## Si4CGe3 [#160], Al on the Si site (AlSi) (site 1 of 4), Al doping level: 6.25%
DFT-PBEsol results
DOS within ~0.4 eV of EF: 0.144 states/eV per atom

## Cd5HgS6 [P3m1], neutral Hg-on-Cd antisite (site 4 of 5), 36-atom cell, from the pure elements
DFT-r2SCAN results
E_form: 1.23 eV